Calculated properties

a-Al₂O₃ with an OH site density of 7.2 sites/nm², reaction [C2H3O2]* + WCl5 → Cl* + [C2H3O2]WCl4* at a full inhibitor layer of acetic acid (bound by AcOH + OH* → C2H3O2* + H2O; 5.4 per nm²), 1.11 nm² cell, gas at 10 Pa by transition-state theory on optB88-vdW//r2SCAN+rVV10 (remark: not checked against measurements; from a constrained structure, not a true saddle; one patch of a glass that a learned potential made; other bonds change too; the product can fall back, so it assumes a further step that takes 1 s; the reference layer relaxed to a lower form; the slab has a lower form; with estimated vibrations) → log10(net TOF / s⁻¹) at 250 °C, without competing reactions -11.6, log10(net TOF / s⁻¹) at 400 °C, without competing reactions -12.1, log10(net TOF / s⁻¹) at 550 °C, without competing reactions -12.5
a-HfO₂ with an OH site density of 6.7 sites/nm², reaction [C2H3O2]* + Ru(EtCp)2 → EtCp* + [C2H3O2]Ru(EtCp)* (Ru(EtCp)2 = bis(ethylcyclopentadienyl)ruthenium) at a full inhibitor layer of acetic acid (bound by AcOH + OH* → C2H3O2* + H2O; 6.7 per nm²), less one molecule per cell,, 1.19 nm² cell, gas at 10 Pa by transition-state theory on rev-vdW-DF2//r2SCAN+rVV10 (remark: not checked against measurements; from a constrained structure, not a true saddle; one patch of a glass that a learned potential made; the final products' energy is unknown; with estimated vibrations) → log10(net TOF / s⁻¹) at 150 °C, without competing reactions -50.0, log10(net TOF / s⁻¹) at 250 °C, without competing reactions -40.8, log10(net TOF / s⁻¹) at 350 °C, without competing reactions -34.6
clean Ru(0001) surface, reaction [C5H7O2]* + MoCl5 → Cl* + [C5H7O2]MoCl4* at a full inhibitor layer of acetylacetone (enol) (bound by Hacac → C5H7O2* + ½ H2; 2.5 per nm²), 1.57 nm² cell, gas at 10 Pa by transition-state theory on r2SCAN+rVV10 (remark: not checked against measurements; from a constrained structure, not a true saddle; the adsorbed precursor is ionized, so this holds only at about one per cell; the product can fall back, so it assumes a further step that takes 1 s; the top may be a constrained point on the way into the layer; with estimated vibrations) → log10(net TOF / s⁻¹) at 250 °C, without competing reactions 4.1, log10(net TOF / s⁻¹) at 400 °C, without competing reactions 4.1, log10(net TOF / s⁻¹) at 550 °C, without competing reactions 3.3
clean W(110) surface, reaction Hf(OtBu)4 → C16H35HfO4* + H* (by C-H scission; Hf(OtBu)4 = tetrakis(tert-butoxo)hafnium) at a full inhibitor layer of butanethiol (bound by BuSH → C4H9* + S* + ½ H2; 2.7 per nm²), less one molecule per cell,, 1.48 nm² cell, gas at 10 Pa by transition-state theory on rev-vdW-DF2//r2SCAN+rVV10 (remark: not checked against measurements; assumes that the H is carried off; with estimated vibrations) → log10(net TOF / s⁻¹) at 150 °C, without competing reactions -2.6, log10(net TOF / s⁻¹) at 250 °C, without competing reactions -3.5, log10(net TOF / s⁻¹) at 350 °C, without competing reactions -4.1
a-SiO₂ with an OH site density of 4.1 sites/nm², reaction O-[C3H9Si]* + HfCpCl3 → O-Hf(C5H5)Cl2* + [C3H9Si]Cl (HfCpCl3 = trichloro(cyclopentadienyl)hafnium) at a full inhibitor layer of (dimethylamino)trimethylsilane (bound by SiMe3(NMe2) + H* → SiC3H9* + C2H7N; 2.8 per nm²), 1.45 nm² cell, gas at 10 Pa by transition-state theory on ωB97M-V//r2SCAN+rVV10 (remark: not checked against measurements; one patch of a glass that a learned potential made; the slab has a lower form; with estimated vibrations) → log10(net TOF / s⁻¹) at 150 °C, without competing reactions -16.5, log10(net TOF / s⁻¹) at 250 °C, without competing reactions -13.8, log10(net TOF / s⁻¹) at 350 °C, without competing reactions -12.0
amorphous Si₃N₄, surface groups: 4.3 NH₂/nm² + 4.3 NH/nm², reaction N-H* + MoO2Cl2 → N-MoO2Cl* + HCl at a full inhibitor layer of CF3C2H4SH (bound by CF3C2H4SH + NH2* → C3H4SF3* + NH3; 3.4 per nm²), less one molecule per cell,, 1.16 nm² cell, gas at 10 Pa by transition-state theory on optB88-vdW//r2SCAN+rVV10 (remark: not checked against measurements; a lower path may exist; its edge-sharing tetrahedra may be unusually reactive; one patch of a glass that a learned potential made; the reference layer relaxed to a lower form; the slab has a lower form; with estimated vibrations) → log10(net TOF / s⁻¹) at 250 °C, without competing reactions -2.5, log10(net TOF / s⁻¹) at 400 °C, without competing reactions -2.1, log10(net TOF / s⁻¹) at 550 °C, without competing reactions -1.9
clean Mo(110) surface, reaction MoCp2H2 → MoH(C5H5)2* + H* (MoCp2H2 = bis(cyclopentadienyl)dihydridomolybdenum) at a full inhibitor layer of aniline (bound by aniline → C6H6N* + ½ H2; 2.6 per nm²), less one molecule per cell,, 1.54 nm² cell, gas at 10 Pa by transition-state theory on optB88-vdW//r2SCAN+rVV10 (remark: not checked against measurements; assumes that the H is carried off; with estimated vibrations) → log10(net TOF / s⁻¹) at 150 °C, without competing reactions 4.2, log10(net TOF / s⁻¹) at 250 °C, without competing reactions 4.2, log10(net TOF / s⁻¹) at 350 °C, without competing reactions 4.1